DFT results

## the reaction CH* + O* → OH* + C* on Ru(10-11)
rev-vdW-DF2 results
remark: this method missed its lab check
activation barrier from the separately adsorbed reactants: 1.87 eV

## wurtzite aluminium nitride (P63mc), (Zr_Al + Vac_Al) complex, lowest-energy configuration for each charge state
HSE06 results
remark: not checked against measurements
transition level above the valence band top at a hydrostatic volume change of -1.5% (-1/-2): 2.463 eV
transition level above the valence band top at a hydrostatic volume change of +1.5% (-1/-2): 2.442 eV
transition level above the valence band top at -2% biaxial strain in the (001) plane (-1/-2): 2.761 eV
transition level above the valence band top at +2% biaxial strain in the (001) plane (-1/-2): 2.156 eV
transition level above the valence band top at -1% strain under uniaxial stress along [100] in the most favourable orientation (-1/-2): 2.511 eV
transition level above the valence band top at +1% strain under uniaxial stress along [100] in the most favourable orientation (-1/-2): 2.384 eV

## gas-phase reaction HfI4 + SiH(OSiH3)3 → HfHI3 + SiI(OSiH3)3, second reactant: a molecular model of a hydride; surface modeled: silica
CCSD(T)//ωB97X-D3(BJ) results
remark: not checked against measurements
reaction enthalpy at 298 K: 111.0 kJ/mol

## B in place of one Co atom 1.9 Å below the ferromagnetic Co(0001) surface
BEEF-vdW on rescaled rev-vdW-DF2 geometries results
remark: the same calculation in rev-vdW-DF2 missed its lab check on pure metals
substitution energy (B taken from gaseous BH3 minus 3/2 H2, Co returned to ferromagnetic solid Co): 0.28 eV
segregation energy (from the like site 4.0 Å deep, negative if this site is favored): 0.07 eV